Compound; Theory; Remark; Activation energy Q for diffusion parallel to [0001], incl. any defect formation [eV]
In diffusion along the Σ7 (21-30)[0001] symmetric tilt grain boundary in hcp Ru; DFT (r2SCAN); this method missed its lab check; 3.53